{"formula": "monoclinic HfO₂", "case": "cadmium-for-hafnium substitution, charge -1, spin 1/2, about C1 symmetry, nucleus: Hf with 7 O at 2.08 to 2.16 Å, 2.08 Å from the atom with the most spin", "xc": "PBEsol on HSE06 geometries", "remark": "this charge is never the stable one", "net spin on the atom (in its Voronoi cell) [electrons]": -0.012}
{"formula": "A-La₂O₃", "case": "cobalt-for-lanthanum substitution, charge -1, spin 3/2, about C3v symmetry, nucleus: Co with 4 O at 2.00 to 2.08 Å, part of the defect and with the most spin", "xc": "PBEsol on HSE06 geometries", "net spin on the atom (in its Voronoi cell) [electrons]": 2.514}
{"formula": "zinc-blende GaAs", "sg": "F4̄3m", "case": "carbon–vacancy complex (C_As–V_As), charge +1, spin 1/2, about Cs symmetry, nucleus: Ga with 3 As at 2.41 Å, 4.27 Å from the atom with the most spin, mean of 2 alike", "xc": "DD-PBE0 on HSE06 geometries", "remark": "this charge is never the stable one", "net spin on the atom (in its Voronoi cell) [electrons]": 0.125}
{"formula": "cubic GaP", "case": "cadmium–hydrogen complex (Cd_Ga–Hᵢ), charge -1, spin 1/2, about C3v symmetry, nucleus: Cd with 4 P at 2.50 to 2.68 Å, part of the defect, 4.18 Å from the atom with the most spin", "xc": "HSE", "remark": "this charge is never the stable one", "net spin on the atom (in its Voronoi cell) [electrons]": 0.168, "net s spin on the atom (in its PAW sphere) [electrons]": 0.047, "net p spin on the atom (in its PAW sphere) [electrons]": 0.058}
{"formula": "wurtzite AlN", "case": "zirconium-for-aluminum substitution, charge -1, spin 1, about C3v symmetry, nucleus: Zr with 5 N at 2.14 to 2.66 Å, part of the defect and with the most spin", "xc": "DD-PBE0 on HSE06 geometries", "net spin on the atom (in its Voronoi cell) [electrons]": 1.076}
{"formula": "orthorhombic Si₂N₂O", "sg": "Cmc2₁", "case": "chromium-for-silicon substitution, charge 0, spin 1, about C1 symmetry, nucleus: Cr with 1 O at 1.73 Å and 3 N at 1.82 to 1.84 Å, part of the defect and with the most spin", "xc": "HSE", "net spin on the atom (in its Voronoi cell) [electrons]": 1.902, "net s spin on the atom (in its PAW sphere) [electrons]": 0.016, "net p spin on the atom (in its PAW sphere) [electrons]": 0.010, "net d spin on the atom (in its PAW sphere) [electrons]": 1.886}
{"formula": "c-Si", "case": "zinc–chromium complex (Zn_Si–Crᵢ), charge 0, spin 2, about Cs symmetry, nucleus: Si with 3 Si at 2.34 to 2.38 Å, 1 Zn at 2.43 Å and 1 Cr at 2.70 Å, 2.7 Å from the atom with the most spin", "xc": "r2SCAN on HSE06 geometries", "net spin on the atom (in its Voronoi cell) [electrons]": 0.066}
{"formula": "zinc-blende Si₀.₅Ge₀.₅", "case": "phosphorus–phosphorus complex (P_Ge–P_Si), an ordered alloy, charge +1, spin 1/2, about C3v symmetry, nucleus: Si with 1 P at 2.30 Å and 3 Ge at 2.40 to 2.42 Å, 4.03 Å from the atom with the most spin, mean of 3 alike", "xc": "HSE", "net spin on the atom (in its Voronoi cell) [electrons]": 0.019, "net s spin on the atom (in its PAW sphere) [electrons]": -0.001, "net p spin on the atom (in its PAW sphere) [electrons]": -0.001, "net d spin on the atom (in its PAW sphere) [electrons]": 0.003}
{"formula": "HfZrO4", "sg": "Pc", "case": "Sc on Hf's site next to W on Hf's site, polar orthorhombic phase, Hf and Zr in alternate (001) planes, charge 0, spin 1/2, about C1 symmetry, nucleus: Zr with 7 O at 2.03 to 2.27 Å, 3.41 Å from the atom with the most spin", "xc": "PBEsol on HSE06 geometries", "net spin on the atom (in its Voronoi cell) [electrons]": 0.014}
{"formula": "3C-SiC", "case": "iron-for-silicon substitution, 3C polytype, charge -1, spin 5/2, about Td symmetry, nucleus: Si with 4 C at 1.85 to 1.89 Å, 3.08 Å from the atom with the most spin, mean of 12 alike", "xc": "PBEsol on HSE06 geometries", "net spin on the atom (in its Voronoi cell) [electrons]": 0.030}
{"formula": "monoclinic ZrO₂", "case": "carbon–scandium complex (C_O–Sc_Zr), charge 0, spin 1/2, on the O site with 3 Zr at a mean 2.09 Å, about C1 symmetry, nucleus: Sc with 6 O at 2.07 to 2.26 Å and 1 C at 2.30 Å, part of the defect, 2.3 Å from the atom with the most spin", "xc": "r2SCAN on HSE06 geometries", "remark": "this charge is never the stable one", "net spin on the atom (in its Voronoi cell) [electrons]": 0.044}
{"formula": "alpha-Ge", "case": "substitutional copper dopant, at the measured lattice, charge -1, spin 1, about C3v symmetry, nucleus: Ge with 4 Ge at 2.44 to 2.45 Å, 3.96 Å from the atom with the most spin, mean of 3 alike", "xc": "HSE", "remark": "the ground state is unsure; probably depends on the cell's size; sensitive to the k-mesh", "net spin on the atom (in its Voronoi cell) [electrons]": 0.018, "net s spin on the atom (in its PAW sphere) [electrons]": 0.001, "net p spin on the atom (in its PAW sphere) [electrons]": 0.011}
{"formula": "alpha-quartz SiO₂", "case": "sulfur–oxygen complex (S_O–Oᵢ), charge +1, spin 1/2, about C1 symmetry, nucleus: S with 1 O at 1.57 Å and 1 Si at 2.17 Å, part of the defect and with the most spin", "xc": "r2SCAN on HSE06 geometries", "net spin on the atom (in its Voronoi cell) [electrons]": 0.660}
{"formula": "cubic Y₂O₃", "case": "calcium–calcium complex (Ca_Y–Ca_Y), charge -1, spin 1/2, on the Y site with 6 O at a mean 2.28 Å and the Y site with 6 O at a mean 2.28 Å, about C1 symmetry, nucleus: Y with 6 O at 2.23 to 2.32 Å, 2.32 Å from the atom with the most spin", "xc": "DD-PBE0 on HSE06 geometries", "remark": "this charge is never the stable one", "net spin on the atom (in its Voronoi cell) [electrons]": -0.009}
{"formula": "C", "sg": "Fd-3m", "case": "Hf on C's site, charge -1, spin 1/2, about D2d symmetry, nucleus: C with 4 C at 1.54 to 1.55 Å, 4.37 Å from the atom with the most spin, mean of 8 alike", "xc": "r2SCAN on HSE06 geometries", "net spin on the atom (in its Voronoi cell) [electrons]": 0.005}
{"formula": "rock-salt MgO", "case": "gallium–titanium complex (Ga_Mg–Ti_Mg), charge -1, spin 1, about C2v symmetry, nucleus: Ti with 6 O at 2.16 to 2.28 Å, part of the defect and with the most spin", "xc": "DD-PBE0 on HSE06 geometries", "net spin on the atom (in its Voronoi cell) [electrons]": 1.701}